formula, symmetry, theory, result
Y2MnSe4, Fd-3m, r2SCAN+rVV10 shifted to the HSE06 gap, α at 589 nm (direct transitions only) 0.25 per μm; maximum theoretical PV efficiency for a 0.5-micrometer-thick absorber (direct absorption only) 10.3 %
rhombohedral Cs3 Se8 U1 Y3, "R-3m, #166", r2SCAN+rVV10, average Cs Bader charge 0.79 e; average Y Bader charge 1.97 e; average U Bader charge 2.00 e; average Se Bader charge -1.29 e
monoclinic Ag1 Ni1 Y2, "P21/m, #11", r²SCAN, V/N 22.3 A^3/atom
trigonal Br9 Cr2 Cs3 Na1, "P-3m1, #164", r2SCAN+U+rVV10, onset of opposite-spin states below the top of the valence band 1.16 eV; opposite-spin conduction band edge above the CBM 2.40 eV
monoclinic C12H14CoLiN10O2, "C2/c, #15", r2SCAN+rVV10, elastic tensor component C44 10.1 GPa; elastic tensor component C55 15.6 GPa; elastic tensor component C66 3.8 GPa; elastic tensor component C15 -7.7 GPa; elastic tensor component C25 -5.2 GPa; elastic tensor component C35 -8.5 GPa
BaPd5P2, Immm, r²SCAN, nearest-neighbour Pd–P distance 2.31 Å; nearest-neighbour Ba–P distance 3.36 Å
Sr2CdBiAs, Cmc21, r2SCAN shifted to the HSE06 gap+SOC, refractive index at 589 nm for light polarized along a 3.99; refractive index along the b axis at 589 nm 4.18; refractive index nc at 589 nm 3.90
orthorhombic F6 Fe1 Mg1 Rb1, "Imma, #74", HSE06, computed band gap 5.15 eV